optB88-vdW//rev-vdW-DF2 gives the reaction H2O* + F* → HF* + OH* on Rh(111) precovered with 11.9 F per nm² (1.01 nm² cell) (remark: the same calculation in rev-vdW-DF2 missed its lab check on clean surfaces' barriers; the barrier may be too low, as DFT didn't follow the whole path) an activation barrier with respect to the separately adsorbed reactants of 0.85 eV.
r2SCAN+rVV10//rev-vdW-DF2 gives the reaction Al(CH3)3* + MoCl5* → Al(CH3)3Cl* + MoCl4* on Mo(111) (remark: the same calculation in rev-vdW-DF2 missed its lab check; only an estimate, as no saddle converged; further bonds break past the saddle; the top lies below the separated reactants or products) an activation barrier with respect to the separately adsorbed reactants of 0.12 eV.
rev-vdW-DF2 predicts that the reaction Ru(MeCp)2* + H* → Ru(MeCp)* + MeCpH* on Ru(0001) precovered with 10.1 H per nm² (1.59 nm² cell, MeCpH: 1-methylcyclopentadiene) (remark: this method missed its lab check on clean surfaces' barriers; the search may have missed a lower arrangement of the layer; the path may rise further; only an estimate, as no saddle converged) has an activation barrier with respect to the separately adsorbed reactants of 1.17 eV.